Computed values

Compound & Space group & Method & Result \\
\hline
LiLuO$_{2}$ & Cm, #8 & r2SCAN & formation energy -3.17 eV per atom \\
Sr$_{3}$CaTiO$_{6}$ & I4mm, #107 & r2SCAN & volume 14.7 A^3/atom \\